{"formula": "Mo segregant at the Ta-terminated Cu(111)/WC-type TaN(0001) coincidence interface", "case": "solute on an Cu site 1.1 Å from the interface, one per 0.66 nm², 4:3 cell match, 30° rotation, TaN strain -0.6% and -0.6%", "xc": "DFT-r2SCAN", "remark": "not checked against measurements; an idealized interface, with no sites tried inside the TaN", "segregation energy from a substitutional site in bulk Cu (negative if bound) [eV]": -0.68}
{"formula": "Ir substituting for Ta in amorphous TaN", "case": "avg. over sites", "xc": "PBEsol on r²SCAN geometries", "remark": "not checked against measurements; a learned potential made the glass; only 1 site gave a value; sites were chosen for an easy hop of the host's atom", "binding energy to a neighbouring Ta vacancy (positive if they attract) [eV]": -0.34, "activation energy of the vacancy hop relative to Ta's own (barrier difference less binding) [eV]": -0.76}
{"formula": "heavily doped AlAs (F-43m) with 3.12% substitution of Al by Sn ([Sn] = 6.8×10²⁰ cm⁻³)", "case": "periodic charge-neutral doping, pristine r2SCAN lattice constants, SOC not included", "xc": "TASK on r²SCAN geometries", "remark": "not checked against measurements; dopant states pin the Fermi level, so the carrier count is an estimate", "Fermi level above the conduction band edge [eV]": 0.101}
{"formula": "ZnSe (zinc monoselenide)", "case": "Se vacancy defect, overall spin moment 1 μB when the defect charge is +1, 0 μB when it is 0", "xc": "DFT-HSE06", "remark": "one charge is never the lowest (negative U); such values missed their lab check", "relaxation energy (charge 0, from the geometry of charge +1) [eV]": 1.25}
{"formula": "interface model of monoclinic HfO2(001) on a-SiO2", "case": "O vacancy (charge +1; spin moment 1 μB; 0.7 Å into the monoclinic HfO2 from the interface; nearest its centre are Hf at 1.9 Å, Hf at 1.9 Å and O at 2.3 Å) in a stack", "xc": "PBEsol on HSE06 geometries", "remark": "atoms' shifts narrowly missed their lab check; one small model of the interface", "initial-state O 1s binding-energy shift caused by the defect (one atom 3.4 Å from the defect's centre) [eV]": 0.31, "initial-state O 1s binding-energy shift caused by the defect (one atom 3.6 Å from the defect's centre) [eV]": 0.37, "initial-state Hf 4f binding-energy shift caused by the defect (one atom 3.7 Å from the defect's centre) [eV]": 0.30}
{"formula": "C-type yttrium sesquioxide", "case": "substitutional Al impurity at the Y site neighboring a substitutional Al impurity at the Y site, q = 0, point group C1", "xc": "RPBE at r²SCAN's lattice", "remark": "the structure may be metastable in r2SCAN", "mean distance from Al to 4 O neighbours (for the defect's Al with the shorter distance to its nearest O) [Å]": 1.865, "mean distance from Al to 2 O neighbours (for the defect's Al with the longer distance to its nearest O) [Å]": 1.872}
{"formula": "H-covered diamond(110)", "case": "reaction Cl(g) + H* → HCl(g) (abstraction by a radical) at a surface C atom, 1.07 nm² cell", "xc": "RPBE//r²SCAN+rVV10", "remark": "r2SCAN+rVV10 missed its lab check on barriers; no saddle was found; the surface has already gained unpaired spins", "activation barrier (from the adsorbed state) [eV]": 0.63}
{"formula": "Si3H8* → SiH3SiH2* + SiH3* on tetragonal WSi2(112) (Si-terminated) with 4.0 N(CH3)2/nm² preadsorbed", "case": "periodic surface cell of 1.24 square nanometres", "xc": "RPBE//rev-vdW-DF2", "reverse activation barrier from the separately adsorbed products [eV]": 2.60, "energy of the transition state relative to the gas-phase reactant [eV]": 3.45, "energy of the transition state less that on the clean surface, both relative to the gas [eV]": 2.44}